Computed values

InDyI3Br in Pc by r2SCAN+rVV10 → density 5.07 g/cm³, energy above competing phases 62 meV/atom
CdCuAgSiTe4 in I-4 by r2SCAN+rVV10 → density 5.85 g/cm³, energy above competing phases 12 meV/atom, cohesive energy 3.13 eV/atom
titanium(III) oxide (Ti2O3) in Pbcn by r2SCAN+U → density 4.57 g/cm³, energy above competing phases 21 meV/atom; vs expt.: Ti2O3 (corundum, R-3c): density = 4.49 g/cm³
GaBi2O5 in C2/c by r2SCAN+rVV10 → density 8.11 g/cm³, cohesive energy 4.13 eV/atom, states at Fermi level 0.164 per eV per atom
SmPN2 in Pmmn by r2SCAN → density 5.22 g/cm³, energy above competing phases 245 meV/atom
RhGe2 in Fm-3m by r2SCAN → density 8.09 g/cm³, energy above competing phases 90 meV/atom, cohesive energy 4.68 eV/atom, states at Fermi level 0.37 per eV per atom
Th2MnSrN5 in I4/mcm by r2SCAN → density 8.54 g/cm³, energy above competing phases 41 meV/atom, cohesive energy 5.87 eV/atom
Al12MgSc3 in Im-3m by r2SCAN → density 2.92 g/cm³, energy above competing phases 26 meV/atom, cohesive energy 3.89 eV/atom, states at Fermi level 0.34 per eV per atom
KBaFeWO5F in Imm2 by r2SCAN+U → density 6.33 g/cm³, energy above competing phases 29 meV/atom
Sn2Tl2S3 in C2/c by r2SCAN+rVV10 → density 6.44 g/cm³, energy above competing phases -9 meV/atom, cohesive energy 3.47 eV/atom; vs expt.: Sn2Tl2S3 (monoclinic): density = 6.55 g/cm³ (X-ray)
indium antimonate (InSbO4) in Cmmm by r2SCAN+rVV10 → density 6.81 g/cm³, energy above competing phases 24 meV/atom, cohesive energy 4.57 eV/atom; vs expt.: InSbO4 (monoclinic): density = 6.89 g/cm³
Ni2CoFe3 in P-3m1 by r2SCAN → density 8.33 g/cm³, energy above competing phases 110 meV/atom, cohesive energy 4.70 eV/atom, states at Fermi level 1.17 per eV per atom